DFT results

[r2SCANh] SnGeO3 in R-3 (remark: doubtful: it includes the strain energy of another functional's geometry): alloy formation enthalpy from the R3̄ parent compounds Sn₂O₃ and Ge₂O₃ = 95.38 meV atom⁻¹